Calculated properties

ZrPdSi₂ in Pmn2₁, +2% uniaxial strain along [001], other dimensions held | PBEsol | density of states within about 0.2 eV of the Fermi level 0.286 states/eV per atom | energy relative to the unstrained cell 4.743 meV/atom | uniaxial stress, positive in tension 4.754 GPa
TaRu₃ in Pm3̄m | LDA | density of states within about 0.2 eV of the Fermi level 1.060 states/eV per atom | mean Fermi velocity 5.051 10⁵ m/s
beta-titanium | revPBE | density of states within about 0.2 eV of the Fermi level 2.384 states/eV per atom | mean Fermi velocity 2.901 10⁵ m/s
dhcp aluminium in P6₃/mmc, at 6 GPa | LDA | density of states within about 0.2 eV of the Fermi level 0.380 states/eV per atom | mean Fermi velocity 12.95 10⁵ m/s
BaSrNbZrO₆ in Pmmm, on the lattice of BaSrNbTiO6 | optB88-vdW | density of states within about 0.2 eV of the Fermi level 0.220 states/eV per atom
L12 Ag₃In in Pm3̄m | r²SCAN (remark: doubtful) | density of states within about 0.2 eV of the Fermi level 0.291 states/eV per atom
niobium(IV) sulfide in R3̄m | PBE+D3(BJ) | density of states within about 0.2 eV of the Fermi level 0.560 states/eV per atom | mean Fermi velocity 4.609 10⁵ m/s
LiAgZn2 in Fm-3m | LDA | density of states within about 0.2 eV of the Fermi level 0.255 states/eV per atom | mean Fermi velocity 12.45 10⁵ m/s
AuCuSn2 in Pmma, +3% uniaxial strain along [010] | PBE | density of states within about 0.2 eV of the Fermi level 0.372 states/eV per atom | energy relative to the unstrained cell 2.440 meV/atom | uniaxial stress, positive in tension 1.006 GPa
TaCoAgZn in P4mm, at 8 GPa | PBE | density of states within about 0.2 eV of the Fermi level 0.770 states/eV per atom
TaNbMo3 in Cm, +2% uniaxial strain along [010], other dimensions held | PBEsol | density of states within about 0.2 eV of the Fermi level 0.551 states/eV per atom | energy relative to the unstrained cell 7.808 meV/atom | uniaxial stress, positive in tension 8.054 GPa
iron diantimonide in Pnnm, on the lattice of RuSb2 | PBE | density of states within about 0.2 eV of the Fermi level 0.932 states/eV per atom | spin polarisation near the Fermi level -65.24 % | largest spin moment on one atom 1.005 μB
Nb₅CN₄ in R3̄m, at 5 GPa | PBEsol | density of states within about 0.2 eV of the Fermi level 0.424 states/eV per atom
Ta₂Ru₂IrCo₃ in C2/m, +1.5% biaxial strain in the (001) plane, other dimensions held | PBE | density of states within about 0.2 eV of the Fermi level 1.003 states/eV per atom
Sc₂AlP₃ in P6̄m2, on the lattice of Sc2AlAs3 | PBE | density of states within about 0.2 eV of the Fermi level 0.184 states/eV per atom
PtSn2 in Fm-3m, on the lattice of PtGa2 | PBEsol | density of states within about 0.2 eV of the Fermi level 0.269 states/eV per atom | mean Fermi velocity 7.658 10⁵ m/s | shear modulus (Hill average) 29.59 GPa | Young's modulus (Hill average) 86.32 GPa | elastic constant C11 405.3 GPa | elastic constant C12 315.9 GPa
Na₂Hg₂CTe in P6̄m2 | PW91 (remark: doubtful: it relaxed to a cell whose proportions differ from the given one's by over 8%) | density of states within about 0.2 eV of the Fermi level 0.508 states/eV per atom
Ga₂PSb in R3m, -2% biaxial strain in the (0001) plane | r²SCAN | density of states within about 0.2 eV of the Fermi level 0.016 states/eV per atom | energy relative to the unstrained cell 9.717 meV/atom | mean in-plane stress, positive in tension -3.189 GPa
RuTi in Pm-3m, on the lattice of RuAl | PBE | density of states within about 0.2 eV of the Fermi level 0.255 states/eV per atom | mean Fermi velocity 7.645 10⁵ m/s
YNbPtZn in Pm, +1% biaxial strain in the (001) plane | PBE | density of states within about 0.2 eV of the Fermi level 0.873 states/eV per atom | mean Fermi velocity 2.634 10⁵ m/s | energy relative to the unstrained cell 1.340 meV/atom | mean in-plane stress, positive in tension 1.144 GPa
Nb₂BAs in P6₃/mmc, on the lattice of Nb2CAs | r²SCAN | density of states within about 0.2 eV of the Fermi level 0.283 states/eV per atom
TaSnS₂Se₂, 2D sheet, -0.8% biaxial strain in its plane | PBE | density of states within about 0.2 eV of the Fermi level 0.425 states/eV per atom | energy relative to the unstrained cell 0.365 meV/atom | mean in-plane stress, positive in tension -0.479 N/m
CrTiCN in R3m, -1% biaxial strain in the (0001) plane | PBEsol (remark: not the ground state) | density of states within about 0.2 eV of the Fermi level 0.764 states/eV per atom | mean Fermi velocity 2.125 10⁵ m/s | spin polarisation near the Fermi level 40.52 % | largest spin moment on one atom 1.237 μB | energy relative to the unstrained cell 2.122 meV/atom | mean in-plane stress, positive in tension -3.696 GPa
Ba₂TiNbO₆ in P4/mmm, +2% biaxial strain in the (001) plane | PBE | density of states within about 0.2 eV of the Fermi level 0.229 states/eV per atom | energy relative to the unstrained cell 10.42 meV/atom | mean in-plane stress, positive in tension 6.094 GPa